Relaxed structures from a DFT study of the ligand transfer O* + CCl4 → O-CCl3* + Cl*, which hands Cl to a top Sc atom (originally bonded to 5 O) on bare bixbyite Sc2O3(111)

They can include metastable forms and reference structures, such as a clean host or a free molecule. Learned potentials proposed many of the starting structures, and made any amorphous part.

A slab (72 O and 48 Sc atoms), relaxed in r2SCAN+rVV10 with the first 34 atoms held:
120
Lattice="13.8763 0 0 6.9381 12.0172 0 0 0 25" pbc="T T F"
O 6.898 2.085 6
O 8.621 4.931 6
O 5.295 5.001 6
O 10.243 1.831 6.31
O 3.403 2.231 6.31
O 7.169 7.955 6.31
O 14.059 1.939 6.417
O 8.526 10.889 6.417
O 19.044 11.206 6.417
O 15.714 4.765 6.463
O 10.146 8.044 6.463
O 15.769 11.226 6.463
Sc 6.938 4.006 6.727
Sc 1.949 0.896 6.787
Sc 12.126 1.24 6.786
Sc 6.74 9.881 6.786
Sc 5.207 1.409 6.898
Sc 10.053 3.804 6.898
Sc 5.555 6.804 6.898
Sc 8.414 1.132 7.011
Sc 13.979 3.92 7.026
Sc 3.711 4.165 7.011
Sc 8.689 6.721 7.011
Sc 10.282 9.968 7.026
Sc 17.368 10.146 7.026
O 13.538 6.071 7.293
Sc 15.597 6.64 7.262
Sc 11.828 7.207 7.261
O 15.726 8.689 7.293
O 12.365 9.275 7.293
Sc 14.204 10.188 7.261
O 12.027 3.328 7.557
O 18.856 8.752 7.557
O 10.745 11.954 7.557
O 6.601 0.081 7.738
O 10.505 5.676 7.738
O 3.708 6.26 7.738
O 5.37 3.081 8
O 8.524 3.11 7.999
O 6.921 5.827 7.999
O 12.217 0.867 8.788
O 1.581 1.003 8.788
O 7.017 10.147 8.788
O 14.215 3.928 9.039
O 10.171 9.76 9.039
O 17.243 10.346 9.039
O 8.82 0.721 9.201
O 3.153 4.019 9.201
O 8.842 7.278 9.202
O 15.416 6.772 9.278
O 12.034 7.298 9.278
O 14.18 9.964 9.278
Sc 12.387 2.898 9.56
Sc 13.553 5.872 9.604
Sc 15.89 8.801 9.604
Sc 19.05 9.278 9.56
Sc 12.185 9.36 9.604
Sc 10.192 11.858 9.56
Sc 0 0 9.784
Sc 6.937 0 9.784
Sc 3.469 6.009 9.784
Sc 10.407 6.008 9.784
Sc 10.622 0.159 10.007
Sc 1.765 2.739 10.007
Sc 8.629 2.656 9.963
Sc 4.924 3.216 9.963
Sc 7.261 6.145 9.963
Sc 8.428 9.119 10.007
O 6.635 2.054 10.29
O 8.78 4.719 10.29
O 5.4 5.244 10.29
O 11.972 4.739 10.366
O 17.662 7.998 10.366
O 11.995 11.296 10.366
O 3.571 1.671 10.528
O 10.643 2.257 10.528
O 6.6 8.089 10.528
O 13.798 1.87 10.779
O 19.234 11.014 10.78
O 8.597 11.15 10.779
O 13.894 6.191 11.568
O 12.291 8.907 11.568
O 15.444 8.937 11.568
O 17.107 5.757 11.83
O 10.308 6.341 11.83
O 14.213 11.936 11.83
O 10.07 0.063 12.01
O 1.958 3.265 12.01
O 8.787 8.689 12.01
Sc 6.61 1.83 12.307
O 8.45 2.743 12.275
O 5.089 3.328 12.276
Sc 8.986 4.81 12.307
Sc 5.218 5.377 12.307
O 7.276 5.946 12.275
Sc 3.447 1.87 12.542
Sc 10.534 2.05 12.541
Sc 6.834 8.097 12.542
Sc 12.125 5.296 12.556
Sc 17.104 7.852 12.556
Sc 12.401 10.886 12.556
Sc 15.26 5.213 12.669
Sc 10.761 8.212 12.669
Sc 15.608 10.609 12.669
Sc 14.075 2.136 12.781
Sc 13.876 8.011 12.841
Sc 8.688 10.777 12.781
Sc 18.865 11.121 12.781
O 5.045 0.791 13.104
O 10.669 3.973 13.103
O 5.101 7.253 13.104
O 1.771 0.811 13.151
O 12.288 1.128 13.151
O 6.755 10.077 13.152
O 13.646 4.062 13.257
O 17.412 9.786 13.257
O 10.571 10.185 13.257
O 15.519 7.016 13.567
O 12.193 7.087 13.567
O 13.917 9.932 13.567

A slab (1 C, 4 Cl, 72 O and 48 Sc atoms), relaxed in r2SCAN+rVV10 with the first 34 atoms held:
125
Lattice="13.8763 0 0 6.9381 12.0172 0 0 0 25" pbc="T T F"
O 6.898 2.085 6
O 8.621 4.931 6
O 5.295 5.001 6
O 10.243 1.831 6.31
O 3.403 2.231 6.31
O 7.169 7.955 6.31
O 14.059 1.939 6.417
O 8.526 10.889 6.417
O 19.044 11.206 6.417
O 15.714 4.765 6.463
O 10.146 8.044 6.463
O 15.769 11.226 6.463
Sc 6.938 4.006 6.727
Sc 1.949 0.896 6.787
Sc 12.126 1.24 6.786
Sc 6.74 9.881 6.786
Sc 5.207 1.409 6.898
Sc 10.053 3.804 6.898
Sc 5.555 6.804 6.898
Sc 8.414 1.132 7.011
Sc 13.979 3.92 7.026
Sc 3.711 4.165 7.011
Sc 8.689 6.721 7.011
Sc 10.282 9.968 7.026
Sc 17.368 10.146 7.026
O 13.538 6.071 7.293
Sc 15.597 6.64 7.262
Sc 11.828 7.207 7.261
O 15.726 8.689 7.293
O 12.365 9.275 7.293
Sc 14.204 10.188 7.261
O 12.027 3.328 7.557
O 18.856 8.752 7.557
O 10.745 11.954 7.557
O 6.601 0.082 7.74
O 10.506 5.675 7.738
O 3.707 6.26 7.736
O 5.37 3.079 8
O 8.525 3.112 8.002
O 6.921 5.826 7.997
O 12.216 0.868 8.788
O 1.581 1.004 8.788
O 7.016 10.152 8.785
O 14.215 3.927 9.038
O 10.172 9.761 9.039
O 17.242 10.347 9.039
O 8.818 0.722 9.203
O 3.151 4.017 9.2
O 8.845 7.276 9.202
O 15.415 6.774 9.277
O 12.035 7.297 9.278
O 14.178 9.963 9.28
Sc 12.387 2.895 9.559
Sc 13.554 5.873 9.597
Sc 15.891 8.803 9.601
Sc 19.053 9.277 9.561
Sc 12.183 9.357 9.61
Sc 10.193 11.858 9.561
Sc 0 0 9.783
Sc 6.939 0.001 9.785
Sc 3.469 6.008 9.781
Sc 10.403 6.005 9.786
Sc 10.62 0.159 10.006
Sc 1.766 2.738 10.006
Sc 8.63 2.664 9.966
Sc 4.925 3.216 9.961
Sc 7.261 6.146 9.971
Sc 8.425 9.119 10.002
O 6.638 2.057 10.295
O 8.787 4.717 10.306
O 5.394 5.241 10.281
O 11.977 4.738 10.365
O 17.66 7.999 10.365
O 11.994 11.294 10.371
O 3.573 1.671 10.529
O 10.642 2.256 10.529
O 6.603 8.095 10.523
O 13.797 1.871 10.78
O 19.235 11.014 10.78
O 8.596 11.154 10.78
O 13.897 6.193 11.563
O 12.28 8.901 11.578
O 15.443 8.939 11.567
O 17.106 5.758 11.826
O 10.319 6.342 11.829
O 14.212 11.936 11.833
O 10.069 0.061 12.009
O 1.96 3.264 12.011
O 8.792 8.698 11.998
O 7.267 5.96 12.221
Sc 6.611 1.832 12.31
O 8.447 2.749 12.299
O 5.091 3.33 12.282
Sc 8.984 4.822 12.339
Sc 5.22 5.381 12.298
Sc 3.448 1.87 12.542
Sc 10.531 2.05 12.542
Sc 12.134 5.284 12.528
Sc 17.105 7.854 12.55
Sc 6.847 8.086 12.552
Sc 12.397 10.884 12.557
Sc 15.264 5.215 12.666
Sc 10.738 8.212 12.681
Sc 15.607 10.61 12.67
Sc 14.076 2.134 12.78
Sc 13.883 8.015 12.832
Sc 8.687 10.776 12.781
Sc 18.863 11.121 12.779
O 5.045 0.79 13.108
O 10.685 3.97 13.09
O 5.098 7.255 13.093
O 1.772 0.811 13.154
O 12.287 1.127 13.154
O 6.751 10.078 13.164
O 13.65 4.062 13.254
O 17.409 9.787 13.262
O 10.568 10.187 13.265
O 15.52 7.017 13.565
O 12.212 7.072 13.582
O 13.916 9.929 13.569
Cl 10.176 6.78 15.159
Cl 7.865 5.031 15.356
Cl 7.515 7.942 15.382
C 8.565 6.593 15.906
Cl 8.68 6.591 17.654

A slab (1 C, 4 Cl, 72 O and 48 Sc atoms), relaxed in r2SCAN+rVV10 with the first 34 atoms held:
125
Lattice="13.8763 0 0 6.9381 12.0172 0 0 0 25" pbc="T T F"
O 6.898 2.085 6
O 8.621 4.931 6
O 5.295 5.001 6
O 10.243 1.831 6.31
O 3.403 2.231 6.31
O 7.169 7.955 6.31
O 14.059 1.939 6.417
O 8.526 10.889 6.417
O 19.044 11.206 6.417
O 15.714 4.765 6.463
O 10.146 8.044 6.463
O 15.769 11.226 6.463
Sc 6.938 4.006 6.727
Sc 1.949 0.896 6.787
Sc 12.126 1.24 6.786
Sc 6.74 9.881 6.786
Sc 5.207 1.409 6.898
Sc 10.053 3.804 6.898
Sc 5.555 6.804 6.898
Sc 8.414 1.132 7.011
Sc 13.979 3.92 7.026
Sc 3.711 4.165 7.011
Sc 8.689 6.721 7.011
Sc 10.282 9.968 7.026
Sc 17.368 10.146 7.026
O 13.538 6.071 7.293
Sc 15.597 6.64 7.262
Sc 11.828 7.207 7.261
O 15.726 8.689 7.293
O 12.365 9.275 7.293
Sc 14.204 10.188 7.261
O 12.027 3.328 7.557
O 18.856 8.752 7.557
O 10.745 11.954 7.557
O 6.6 0.081 7.737
O 10.505 5.676 7.739
O 3.708 6.26 7.739
O 5.37 3.081 8
O 8.524 3.111 8.001
O 6.921 5.827 8
O 12.223 0.869 8.786
O 1.583 1.004 8.787
O 7.02 10.144 8.786
O 14.214 3.93 9.039
O 10.17 9.76 9.039
O 17.245 10.344 9.037
O 8.818 0.721 9.197
O 3.153 4.021 9.202
O 8.842 7.277 9.204
O 15.415 6.776 9.28
O 12.033 7.298 9.278
O 14.178 9.964 9.278
Sc 12.382 2.896 9.563
Sc 13.554 5.872 9.603
Sc 15.889 8.806 9.611
Sc 19.051 9.277 9.56
Sc 12.184 9.361 9.602
Sc 10.192 11.859 9.56
Sc 0.001 0 9.782
Sc 6.939 0 9.784
Sc 10.407 6.007 9.785
Sc 17.344 6.011 9.785
Sc 10.624 0.158 9.999
Sc 1.764 2.74 10.004
Sc 8.632 2.654 9.965
Sc 4.925 3.217 9.963
Sc 7.261 6.143 9.964
Sc 8.427 9.119 10.007
O 6.633 2.054 10.292
O 8.779 4.717 10.293
O 5.399 5.245 10.293
O 11.973 4.741 10.368
O 17.661 8.001 10.37
O 11.993 11.296 10.366
O 3.571 1.672 10.528
O 10.639 2.256 10.533
O 6.6 8.087 10.529
O 13.801 1.873 10.774
O 19.246 11.007 10.776
O 8.598 11.15 10.781
O 13.895 6.191 11.568
O 12.285 8.905 11.565
O 15.446 8.951 11.576
O 17.105 5.761 11.833
O 10.307 6.338 11.833
O 14.209 11.936 11.83
O 10.082 0.042 11.975
O 1.956 3.268 12.009
O 8.784 8.69 12.012
Sc 6.602 1.828 12.31
O 8.439 2.74 12.285
O 5.084 3.33 12.28
Sc 8.986 4.805 12.309
Sc 5.216 5.379 12.309
O 7.276 5.946 12.281
Sc 3.443 1.872 12.541
Sc 6.833 8.097 12.543
Sc 10.527 2.03 12.563
Sc 12.124 5.293 12.555
Sc 17.1 7.86 12.556
Sc 12.396 10.885 12.554
Sc 15.26 5.218 12.671
Sc 10.759 8.21 12.67
Sc 15.607 10.63 12.689
Sc 14.077 2.141 12.773
Sc 13.874 8.015 12.829
Sc 8.687 10.776 12.781
Sc 18.862 11.12 12.777
O 5.037 0.789 13.106
O 12.296 1.129 13.132
O 10.671 3.965 13.099
O 5.098 7.256 13.107
O 1.768 0.813 13.155
O 6.754 10.077 13.165
O 13.648 4.066 13.264
O 17.409 9.789 13.267
O 10.568 10.183 13.263
O 15.516 7.024 13.573
O 12.193 7.087 13.567
O 13.902 9.927 13.569
Cl 8.919 1.037 14.864
Cl 18.248 11.861 16.053
Cl 15.7 10.497 16.23
C 9.573 0.019 16.268
Cl 9.228 0.896 17.753

A slab (1 C, 4 Cl, 72 O and 48 Sc atoms), relaxed in r2SCAN+rVV10 with the first 34 atoms held:
125
Lattice="13.8763 0 0 6.9381 12.0172 0 0 0 25" pbc="T T F"
O 6.898 2.085 6
O 8.621 4.931 6
O 5.295 5.001 6
O 10.243 1.831 6.31
O 3.403 2.231 6.31
O 7.169 7.955 6.31
O 14.059 1.939 6.417
O 8.526 10.889 6.417
O 19.044 11.206 6.417
O 15.714 4.765 6.463
O 10.146 8.044 6.463
O 15.769 11.226 6.463
Sc 6.938 4.006 6.727
Sc 1.949 0.896 6.787
Sc 12.126 1.24 6.786
Sc 6.74 9.881 6.786
Sc 5.207 1.409 6.898
Sc 10.053 3.804 6.898
Sc 5.555 6.804 6.898
Sc 8.414 1.132 7.011
Sc 13.979 3.92 7.026
Sc 3.711 4.165 7.011
Sc 8.689 6.721 7.011
Sc 10.282 9.968 7.026
Sc 17.368 10.146 7.026
O 13.538 6.071 7.293
Sc 15.597 6.64 7.262
Sc 11.828 7.207 7.261
O 15.726 8.689 7.293
O 12.365 9.275 7.293
Sc 14.204 10.188 7.261
O 12.027 3.328 7.557
O 18.856 8.752 7.557
O 10.745 11.954 7.557
O 6.599 0.076 7.732
O 10.508 5.679 7.732
O 3.708 6.26 7.737
O 5.374 3.075 8.006
O 8.522 3.106 7.99
O 6.916 5.827 7.995
O 12.201 0.862 8.794
O 1.584 1.009 8.78
O 7.012 10.151 8.782
O 14.207 3.931 9.04
O 10.165 9.762 9.031
O 17.252 10.336 9.048
O 8.815 0.709 9.218
O 3.16 4.021 9.198
O 8.841 7.29 9.185
O 15.416 6.793 9.293
O 12.036 7.296 9.271
O 14.175 9.953 9.291
Sc 12.354 2.882 9.585
Sc 13.551 5.868 9.596
Sc 19.056 9.282 9.556
Sc 12.178 9.358 9.588
Sc 10.187 11.864 9.555
Sc 15.889 8.842 9.667
Sc 6.924 0.015 9.775
Sc 13.874 0.009 9.769
Sc 3.47 5.999 9.762
Sc 10.404 6.016 9.77
Sc 7.263 6.151 9.945
Sc 10.617 0.141 10.045
Sc 1.765 2.745 9.99
Sc 8.625 2.659 9.976
Sc 4.949 3.193 9.978
Sc 8.427 9.127 9.995
O 8.783 4.753 10.246
O 6.622 2.022 10.327
O 5.401 5.235 10.295
O 11.962 4.736 10.367
O 17.658 7.991 10.377
O 11.978 11.288 10.354
O 3.567 1.679 10.527
O 6.601 8.093 10.512
O 10.624 2.197 10.597
O 13.808 1.876 10.76
O 19.274 11.016 10.798
O 8.597 11.155 10.771
O 12.271 8.887 11.548
O 13.887 6.203 11.561
O 15.583 9.073 11.701
O 17.093 5.758 11.83
O 10.312 6.342 11.822
O 14.191 11.896 11.805
O 1.95 3.284 11.997
O 8.782 8.688 11.994
O 8.432 2.839 12.104
O 17.085 11.893 12.058
O 5.11 3.328 12.312
Sc 8.981 4.82 12.275
Sc 5.242 5.368 12.301
O 7.27 5.962 12.278
Sc 6.663 1.796 12.416
Sc 3.455 1.888 12.538
Sc 12.103 5.28 12.549
Sc 17.061 7.738 12.492
Sc 6.844 8.104 12.52
Sc 12.326 10.879 12.515
Sc 10.369 2.01 12.667
Sc 15.23 5.203 12.669
Sc 10.751 8.198 12.667
Sc 14.087 2.168 12.754
Sc 13.854 8.022 12.836
Sc 8.685 10.789 12.771
Sc 18.971 11.27 12.809
Sc 15.448 10.795 12.872
O 5.074 7.292 13.016
O 1.763 0.824 13.134
O 5.019 0.778 13.066
O 12.297 1.193 13.083
O 10.645 3.947 13.094
O 6.756 10.087 13.14
O 13.636 4.077 13.262
O 10.543 10.173 13.251
O 15.502 7.009 13.561
O 12.193 7.08 13.559
O 13.781 9.921 13.564
O 17.456 9.708 13.788
Cl 8.466 1.019 14.418
C 17.568 9.753 15.09
Cl 18.485 11.325 15.546
Cl 18.496 8.415 15.846
Cl 15.972 9.836 15.903

A slab (1 C, 4 Cl, 72 O and 48 Sc atoms), relaxed in r2SCAN+rVV10 with the first 34 atoms held:
125
Lattice="13.8763 0 0 6.9381 12.0172 0 0 0 25" pbc="T T F"
O 6.898 2.085 6
O 8.621 4.931 6
O 5.295 5.001 6
O 10.243 1.831 6.31
O 3.403 2.231 6.31
O 7.169 7.955 6.31
O 14.059 1.939 6.417
O 8.526 10.889 6.417
O 19.044 11.206 6.417
O 15.714 4.765 6.463
O 10.146 8.044 6.463
O 15.769 11.226 6.463
Sc 6.938 4.006 6.727
Sc 1.949 0.896 6.787
Sc 12.126 1.24 6.786
Sc 6.74 9.881 6.786
Sc 5.207 1.409 6.898
Sc 10.053 3.804 6.898
Sc 5.555 6.804 6.898
Sc 8.414 1.132 7.011
Sc 13.979 3.92 7.026
Sc 3.711 4.165 7.011
Sc 8.689 6.721 7.011
Sc 10.282 9.968 7.026
Sc 17.368 10.146 7.026
O 13.538 6.071 7.293
Sc 15.597 6.64 7.262
Sc 11.828 7.207 7.261
O 15.726 8.689 7.293
O 12.365 9.275 7.293
Sc 14.204 10.188 7.261
O 12.027 3.328 7.557
O 18.856 8.752 7.557
O 10.745 11.954 7.557
O 6.6 0.081 7.739
O 10.506 5.677 7.736
O 3.709 6.259 7.74
O 5.37 3.08 8.001
O 8.523 3.11 7.997
O 6.92 5.827 7.999
O 12.219 0.866 8.787
O 1.582 1.003 8.788
O 7.017 10.147 8.788
O 14.214 3.928 9.039
O 10.17 9.761 9.038
O 17.244 10.345 9.04
O 8.818 0.72 9.203
O 3.154 4.018 9.203
O 8.842 7.281 9.199
O 15.416 6.774 9.28
O 12.035 7.298 9.277
O 14.178 9.962 9.279
Sc 12.383 2.896 9.563
Sc 13.554 5.871 9.602
Sc 15.889 8.805 9.613
Sc 19.049 9.278 9.559
Sc 12.185 9.36 9.599
Sc 10.192 11.858 9.56
Sc -0.001 0.001 9.782
Sc 6.938 0.003 9.786
Sc 3.47 6.007 9.784
Sc 10.407 6.011 9.779
Sc 10.62 0.16 10.007
Sc 1.765 2.74 10.005
Sc 8.629 2.657 9.97
Sc 4.93 3.211 9.965
Sc 7.26 6.146 9.96
Sc 8.427 9.12 10.006
O 6.631 2.047 10.297
O 8.781 4.727 10.277
O 5.401 5.239 10.293
O 11.972 4.74 10.367
O 17.662 7.997 10.37
O 11.993 11.294 10.367
O 3.571 1.67 10.53
O 10.646 2.253 10.534
O 6.599 8.089 10.528
O 13.8 1.87 10.777
O 19.237 11.013 10.78
O 8.597 11.15 10.78
O 13.895 6.189 11.567
O 12.285 8.902 11.563
O 15.45 8.947 11.579
O 17.108 5.755 11.832
O 10.31 6.34 11.826
O 14.21 11.931 11.834
O 10.071 0.053 12.006
O 1.957 3.265 12.011
O 8.784 8.688 12.01
O 8.452 2.759 12.224
Sc 6.624 1.825 12.327
O 5.093 3.322 12.289
Sc 8.984 4.811 12.293
Sc 5.22 5.372 12.309
O 7.278 5.945 12.275
Sc 3.443 1.873 12.54
Sc 6.832 8.097 12.54
Sc 12.394 10.876 12.544
Sc 10.521 2.039 12.561
Sc 12.126 5.297 12.552
Sc 17.103 7.849 12.554
Sc 15.26 5.213 12.67
Sc 10.759 8.208 12.668
Sc 15.604 10.624 12.697
Sc 14.074 2.136 12.778
Sc 13.876 8.011 12.834
Sc 8.688 10.776 12.78
Sc 18.867 11.123 12.778
O 5.033 0.783 13.116
O 12.291 1.127 13.146
O 10.667 3.979 13.116
O 5.102 7.248 13.107
O 1.77 0.812 13.153
O 6.755 10.077 13.155
O 13.644 4.062 13.261
O 17.423 9.775 13.273
O 10.569 10.181 13.259
O 15.518 7.016 13.57
O 12.192 7.084 13.566
O 13.896 9.922 13.565
Cl 7.016 1.045 15.156
Cl 9.606 2.384 15.309
Cl 16.391 11.512 15.385
C 8.644 1.002 15.902
Cl 8.507 1.058 17.648

A slab (1 C, 4 Cl, 72 O and 48 Sc atoms), relaxed in r2SCAN+rVV10 with the first 34 atoms held:
125
Lattice="13.8763 0 0 6.9381 12.0172 0 0 0 25" pbc="T T F"
O 6.898 2.085 6
O 8.621 4.931 6
O 5.295 5.001 6
O 10.243 1.831 6.31
O 3.403 2.231 6.31
O 7.169 7.955 6.31
O 14.059 1.939 6.417
O 8.526 10.889 6.417
O 19.044 11.206 6.417
O 15.714 4.765 6.463
O 10.146 8.044 6.463
O 15.769 11.226 6.463
Sc 6.938 4.006 6.727
Sc 1.949 0.896 6.787
Sc 12.126 1.24 6.786
Sc 6.74 9.881 6.786
Sc 5.207 1.409 6.898
Sc 10.053 3.804 6.898
Sc 5.555 6.804 6.898
Sc 8.414 1.132 7.011
Sc 13.979 3.92 7.026
Sc 3.711 4.165 7.011
Sc 8.689 6.721 7.011
Sc 10.282 9.968 7.026
Sc 17.368 10.146 7.026
O 13.538 6.071 7.293
Sc 15.597 6.64 7.262
Sc 11.828 7.207 7.261
O 15.726 8.689 7.293
O 12.365 9.275 7.293
Sc 14.204 10.188 7.261
O 12.027 3.328 7.557
O 18.856 8.752 7.557
O 10.745 11.954 7.557
O 6.601 0.082 7.739
O 10.506 5.675 7.738
O 3.707 6.26 7.736
O 5.37 3.079 8
O 8.525 3.112 8.002
O 6.921 5.826 7.997
O 12.216 0.868 8.788
O 1.581 1.004 8.788
O 7.016 10.152 8.785
O 14.215 3.927 9.038
O 10.172 9.761 9.039
O 17.243 10.347 9.039
O 8.818 0.722 9.203
O 3.151 4.017 9.199
O 8.845 7.276 9.202
O 15.415 6.773 9.277
O 12.035 7.297 9.278
O 14.178 9.963 9.28
Sc 12.387 2.895 9.559
Sc 13.554 5.873 9.597
Sc 15.891 8.803 9.601
Sc 19.053 9.277 9.561
Sc 12.183 9.357 9.61
Sc 10.192 11.858 9.561
Sc 0 0 9.783
Sc 6.938 0.001 9.785
Sc 3.469 6.008 9.78
Sc 10.403 6.005 9.786
Sc 10.62 0.159 10.006
Sc 1.766 2.738 10.006
Sc 8.63 2.664 9.966
Sc 4.925 3.216 9.961
Sc 7.261 6.146 9.971
Sc 8.425 9.119 10.002
O 6.638 2.057 10.294
O 8.787 4.717 10.306
O 5.394 5.241 10.281
O 11.977 4.738 10.365
O 17.66 7.999 10.365
O 11.994 11.294 10.371
O 3.573 1.671 10.529
O 10.642 2.256 10.529
O 6.603 8.095 10.523
O 13.797 1.871 10.78
O 19.235 11.014 10.78
O 8.595 11.153 10.78
O 13.897 6.193 11.563
O 12.28 8.901 11.578
O 15.443 8.939 11.567
O 17.106 5.757 11.826
O 10.319 6.342 11.829
O 14.212 11.936 11.833
O 10.069 0.061 12.009
O 1.96 3.264 12.011
O 8.792 8.698 11.998
O 7.267 5.96 12.221
Sc 6.611 1.832 12.31
O 8.447 2.749 12.299
O 5.091 3.331 12.282
Sc 8.985 4.822 12.339
Sc 5.22 5.381 12.298
Sc 3.448 1.87 12.542
Sc 10.531 2.05 12.542
Sc 12.134 5.284 12.528
Sc 17.105 7.854 12.55
Sc 6.847 8.086 12.552
Sc 12.398 10.884 12.557
Sc 15.264 5.215 12.666
Sc 10.739 8.212 12.681
Sc 15.607 10.61 12.67
Sc 14.076 2.134 12.78
Sc 13.882 8.015 12.833
Sc 8.687 10.776 12.781
Sc 18.863 11.121 12.78
O 5.045 0.79 13.108
O 10.685 3.971 13.09
O 5.098 7.255 13.094
O 1.772 0.811 13.154
O 12.287 1.127 13.154
O 6.752 10.078 13.164
O 13.65 4.062 13.254
O 17.41 9.787 13.262
O 10.568 10.186 13.265
O 15.52 7.017 13.565
O 12.212 7.072 13.582
O 13.917 9.929 13.569
Cl 10.176 6.777 15.159
Cl 7.866 5.025 15.351
Cl 7.512 7.935 15.384
C 8.564 6.587 15.905
Cl 8.678 6.58 17.653

A slab (1 C, 4 Cl, 72 O and 48 Sc atoms), relaxed in r2SCAN+rVV10 with the first 34 atoms held:
125
Lattice="13.8763 0 0 6.9381 12.0172 0 0 0 25" pbc="T T F"
O 6.898 2.085 6
O 8.621 4.931 6
O 5.295 5.001 6
O 10.243 1.831 6.31
O 3.403 2.231 6.31
O 7.169 7.955 6.31
O 14.059 1.939 6.417
O 8.526 10.889 6.417
O 19.044 11.206 6.417
O 15.714 4.765 6.463
O 10.146 8.044 6.463
O 15.769 11.226 6.463
Sc 6.938 4.006 6.727
Sc 1.949 0.896 6.787
Sc 12.126 1.24 6.786
Sc 6.74 9.881 6.786
Sc 5.207 1.409 6.898
Sc 10.053 3.804 6.898
Sc 5.555 6.804 6.898
Sc 8.414 1.132 7.011
Sc 13.979 3.92 7.026
Sc 3.711 4.165 7.011
Sc 8.689 6.721 7.011
Sc 10.282 9.968 7.026
Sc 17.368 10.146 7.026
O 13.538 6.071 7.293
Sc 15.597 6.64 7.262
Sc 11.828 7.207 7.261
O 15.726 8.689 7.293
O 12.365 9.275 7.293
Sc 14.204 10.188 7.261
O 12.027 3.328 7.557
O 18.856 8.752 7.557
O 10.745 11.954 7.557
O 6.602 0.082 7.739
O 10.505 5.677 7.74
O 3.707 6.26 7.735
O 5.37 3.079 7.998
O 8.524 3.111 8.001
O 6.921 5.826 7.998
O 12.217 0.867 8.788
O 1.58 1.003 8.788
O 7.018 10.146 8.788
O 14.214 3.927 9.039
O 10.172 9.761 9.04
O 17.245 10.346 9.04
O 8.821 0.723 9.202
O 3.149 4.016 9.197
O 8.841 7.277 9.205
O 15.414 6.775 9.276
O 12.036 7.298 9.279
O 14.179 9.964 9.28
Sc 12.387 2.898 9.56
Sc 13.554 5.872 9.6
Sc 15.892 8.803 9.602
Sc 19.054 9.275 9.564
Sc 12.184 9.358 9.612
Sc 10.192 11.857 9.559
Sc -0.001 -0.001 9.782
Sc 6.941 0.003 9.783
Sc 10.405 6.01 9.787
Sc 17.342 6.008 9.778
Sc 10.622 0.159 10.006
Sc 1.764 2.738 10.007
Sc 8.633 2.663 9.965
Sc 4.923 3.214 9.959
Sc 7.259 6.14 9.969
Sc 8.428 9.117 10.011
O 6.639 2.059 10.291
O 8.793 4.719 10.297
O 5.388 5.241 10.273
O 11.974 4.74 10.366
O 17.663 7.997 10.365
O 11.997 11.299 10.367
O 3.571 1.669 10.528
O 10.645 2.256 10.529
O 6.604 8.092 10.54
O 13.797 1.87 10.781
O 19.236 11.014 10.78
O 8.595 11.153 10.78
O 13.901 6.188 11.563
O 12.28 8.908 11.578
O 15.447 8.939 11.567
O 17.102 5.76 11.824
O 10.315 6.346 11.835
O 14.217 11.94 11.83
O 10.073 0.062 12.011
O 1.959 3.264 12.011
O 8.796 8.697 12.013
O 7.247 5.919 12.219
Sc 6.614 1.837 12.307
O 8.454 2.748 12.287
O 5.085 3.328 12.272
Sc 8.997 4.817 12.326
Sc 5.207 5.374 12.291
Sc 3.449 1.868 12.54
Sc 10.535 2.049 12.541
Sc 12.134 5.296 12.546
Sc 12.407 10.892 12.549
Sc 17.108 7.853 12.555
Sc 6.847 8.094 12.562
Sc 15.263 5.214 12.67
Sc 10.753 8.208 12.7
Sc 15.61 10.609 12.67
Sc 14.077 2.137 12.781
Sc 13.879 8.012 12.833
Sc 8.685 10.781 12.777
Sc 18.866 11.121 12.78
O 5.052 0.797 13.108
O 10.683 3.971 13.102
O 5.106 7.247 13.107
O 1.771 0.813 13.157
O 12.29 1.127 13.157
O 6.756 10.075 13.154
O 13.651 4.064 13.267
O 17.413 9.786 13.262
O 10.578 10.216 13.26
O 15.523 7.017 13.567
O 12.213 7.075 13.565
O 13.918 9.932 13.568
Cl 8.182 6.345 14.803
Cl 9.929 8.525 15.499
C 9.298 6.975 16.114
Cl 10.582 5.826 16.365
Cl 8.359 7.237 17.574
